Simulation summary

Within MACE-MPA-0 (machine-learned potential), SnPbMgTe3 (P3m1, No. 156) is found to have a shear modulus (Hill average) of 21.15 GPa, a Young's modulus (Hill average) of 54.00 GPa, an elastic constant C11 of 63.96 GPa, an elastic constant C12 of 24.08 GPa, an elastic constant C13 of 30.57 GPa and an elastic constant C33 of 65.19 GPa.
Fe2BaSi (P6_3/mmc, No. 194) was studied in MACE-MPA-0 (machine-learned potential), where its shear modulus (Hill average) equals 34.70 GPa, its Young's modulus (Hill average) equals 89.83 GPa, its elastic constant C11 equals 182.5 GPa, its elastic constant C12 equals 78.75 GPa, its elastic constant C13 equals 23.44 GPa and its elastic constant C33 equals 95.60 GPa.
Within PET-OMAD-S (machine-learned potential), TaNbW2Si4C8 (Cm) is found to have a shear modulus (Hill average) of 70.23 GPa, a Young's modulus (Hill average) of 190.1 GPa, a Poisson's ratio (Hill average) of 0.353, a longitudinal speed of sound in a polycrystal of 6.435 km/s, a transverse speed of sound in a polycrystal of 3.066 km/s and an elastic Debye temperature of 450.9 K.
Ni2CoMo2Si4 (P3m1, No. 156) was studied in PET-OMat-S (machine-learned potential), where its shear modulus (Hill average) equals 52.60 GPa, its Young's modulus (Hill average) equals 143.2 GPa, its elastic constant C11 equals 222.2 GPa, its elastic constant C12 equals 144.9 GPa, its elastic constant C13 equals 142.1 GPa and its elastic constant C33 equals 240.3 GPa.
Ca2Al3GaTe8 (C2) was studied in PET-OMAD-S (machine-learned potential) (remark: doubtful: it relaxed to a cell whose proportions differ from the given one's by over 8%), where its shear modulus (Hill average) equals 9.63 GPa, its Young's modulus (Hill average) equals 25.05 GPa, its Poisson's ratio (Hill average) equals 0.300, its longitudinal speed of sound in a polycrystal equals 2.695 km/s, its transverse speed of sound in a polycrystal equals 1.440 km/s and its elastic Debye temperature equals 150.9 K.
Within PET-OMAD-S (machine-learned potential), Hg5CdS5Se (P3m1, No. 156) is found to have a shear modulus (Hill average) of 13.84 GPa, a Young's modulus (Hill average) of 38.40 GPa, an elastic constant C11 of 76.16 GPa, an elastic constant C12 of 51.23 GPa, an elastic constant C13 of 40.78 GPa and an elastic constant C33 of 91.77 GPa.
Al2TaZr3C2 (P-3m1, No. 164) was studied in SevenNet-l3i5 (machine-learned potential), where its shear modulus (Hill average) equals 63.02 GPa, its Young's modulus (Hill average) equals 163.2 GPa, its elastic constant C11 equals 213.5 GPa, its elastic constant C12 equals 96.55 GPa, its elastic constant C13 equals 92.24 GPa and its elastic constant C33 equals 206.1 GPa.
Within PET-MAD-S 1.6 (machine-learned potential), Hf6GeAs2 (P3) is found to have a shear modulus (Hill average) of 64.03 GPa, a Young's modulus (Hill average) of 165.3 GPa, a highest zone-centre vibration of the computed cell of 281.0 cm⁻¹, an energy relative to the P-62m order with 50% unlike pairs of -0.431 meV/atom, a Poisson's ratio (Hill average) of 0.290 and a longitudinal speed of sound in a polycrystal of 4.172 km/s.
Within PET-MAD-S 1.6 (machine-learned potential), Al5N2As2Sb (Cm, No. 8) is found to have a shear modulus (Hill average) of 44.19 GPa, a Young's modulus (Hill average) of 115.1 GPa, a Poisson's ratio (Hill average) of 0.302, a longitudinal speed of sound in a polycrystal of 6.122 km/s, a transverse speed of sound in a polycrystal of 3.259 km/s and an elastic Debye temperature of 418.8 K.
Within PET-OMAD-S (machine-learned potential), Ru4Zr2TaGe2Si2 (Immm, No. 71) is found to have a shear modulus (Hill average) of 79.10 GPa, a Young's modulus (Hill average) of 208.8 GPa, a Poisson's ratio (Hill average) of 0.320, a longitudinal speed of sound in a polycrystal of 5.609 km/s, a transverse speed of sound in a polycrystal of 2.888 km/s and an elastic Debye temperature of 386.8 K.
RhCo4Ni (P3m1) was studied in MACE-MPA-0 (machine-learned potential), where its shear modulus (Hill average) equals 97.32 GPa, its Young's modulus (Hill average) equals 251.7 GPa, its elastic constant C11 equals 356.3 GPa, its elastic constant C12 equals 149.5 GPa, its elastic constant C13 equals 111.7 GPa and its elastic constant C33 equals 367.7 GPa.
AgOsSc2 (P4/mmm, No. 123) was studied in SevenNet-0 (machine-learned potential), where its shear modulus (Hill average) equals 21.30 GPa, its Young's modulus (Hill average) equals 59.79 GPa, its elastic constant C11 equals 150.4 GPa, its elastic constant C12 equals 87.17 GPa, its elastic constant C13 equals 86.47 GPa and its elastic constant C33 equals 118.9 GPa.
Within PET-OMat-S (machine-learned potential), GaNiIrLi (F-43m, No. 216) (same cell size and shape as MgIrNiGa) is found to have a shear modulus (Hill average) of 48.48 GPa, a Young's modulus (Hill average) of 123.8 GPa, an elastic constant C11 of 130.3 GPa, an elastic constant C12 of 73.59 GPa, an elastic constant C44 of 69.41 GPa and a Poisson's ratio (Hill average) of 0.277.
Within SevenNet-0 (machine-learned potential), VKHFI2 (Pmmm, No. 47) is found to have a shear modulus (Hill average) of 17.37 GPa, a Young's modulus (Hill average) of 44.62 GPa, a Poisson's ratio (Hill average) of 0.284, a longitudinal speed of sound in a polycrystal of 3.871 km/s, a transverse speed of sound in a polycrystal of 2.124 km/s and an elastic Debye temperature of 237.5 K.
Ga6Sr4O12S (I-43m, No. 217) was studied in DFT (PBEsol), where its shear modulus (Hill average) equals 17.97 GPa, its Young's modulus (Hill average) equals 50.22 GPa, its elastic constant C11 equals 100.3 GPa, its elastic constant C12 equals 71.85 GPa and its elastic constant C44 equals 21.03 GPa.
Within PET-OMat-S (machine-learned potential), Al3Fe5 (Immm, No. 71) is found to have a shear modulus (Hill average) of 83.58 GPa, a Young's modulus (Hill average) of 208.6 GPa, a highest zone-centre vibration of the computed cell of 388.8 cm⁻¹, a Poisson's ratio (Hill average) of 0.248, a longitudinal speed of sound in a polycrystal of 6.225 km/s and a transverse speed of sound in a polycrystal of 3.604 km/s.